DFT results

DFT-PBEsol gives CaCo2O3 (space group Cmmm) (remark: doubtful) a formation energy per atom of -1.5 eV atom⁻¹. DFT-PBEsol gives FeRh2Al3 (space group P4/mmm) (remark: without LO-TO splitting) a highest Γ-point phonon frequency of 396 cm⁻¹. HSEsol predicts that RuGe (space group P6/mmm, hexagonal) has an average DOS within approximately ±0.2 eV of the Fermi level of 0.731 states/eV per atom. DFT-r2SCAN predicts that La2CoIr3B4C2 (space group C222, orthorhombic) has a lattice parameter a of 5.417 angstrom, a b lattice parameter of 10.44 angstrom, a c-axis lattice parameter of 5.420 angstrom, a D_calc of 10.62 g cm⁻³ and an average nearest-neighbor distance of 1.942 angstrom. DFT-r2SCAN predicts that TiGeO4 (space group I-4, tetragonal) (ε_biax = +1.5% in the (001) plane) has a cell volume per atom of 21 Å^3/atom. RPA@r2SCAN predicts that BaAl2HfO6 (space group R32) has a formation energy per atom of -3.2 eV atom⁻¹. DFT-PBEsol gives Nb3RuMo4 (space group P4/mmm) an elastic tensor component C33 of 384.6 GPa, an elastic tensor component C44 of 72.52 GPa, a Poisson's ratio (Voigt–Reuss–Hill average) of 0.355, a vL (polycrystal) of 5.925 km/s, a speed of sound (shear waves, polycrystal) of 2.810 km/s and a θD from the mean sound velocity of 374.5 K. DFT (LDA) gives Cs2BiSbO4 (space group C2, monoclinic) a cell volume per atom of 22 Å^3/atom.